DFT (PBEsol) run on Ag₅Ni (Cmmm), +1.5% (001) biaxial strain, out-of-plane dimension fixed (remark: without LO-TO splitting) finished: highest-frequency Γ mode without LO–TO splitting = 181 cm-1
r2SCAN meta-GGA run on CoFeMn₂Ba₂P₄ (C222), at 3 GPa (remark: without LO-TO splitting) finished: highest-frequency Γ mode without LO–TO splitting = 444 cm-1
PET-OMat-S (machine-learned potential) run on Pb₆SSe₅ (C2/m), (100) in-plane biaxial strain of -0.5% (remark: without LO-TO splitting) finished: highest-frequency Γ mode without LO–TO splitting = 160 cm-1
DFT (PBEsol) run on B19 VPt (Pmma), +1.6% uniaxial strain along [010], other dimensions held (remark: without LO-TO splitting) finished: highest-frequency Γ mode without LO–TO splitting = 258 cm-1
DFT (PBEsol) run on SnCdS₃ (Pnma) (remark: without LO-TO splitting) finished: highest-frequency Γ mode without LO–TO splitting = 338 cm-1
HSE06 hybrid DFT run on Zn₂Ni₂NbTi (P-3m1) (remark: without LO-TO splitting) finished: highest-frequency Γ mode without LO–TO splitting = 311 cm-1
DFT (PBEsol) run on Fe₄LaCa₃C₄ (I4mm), -1.5% (100) biaxial strain, out-of-plane dimension fixed (remark: without LO-TO splitting) finished: highest-frequency Γ mode without LO–TO splitting = 630 cm-1
vdW-DF3-opt1 run on NaClF₆ (R-3) (remark: without LO-TO splitting) finished: highest-frequency Γ mode without LO–TO splitting = 570 cm-1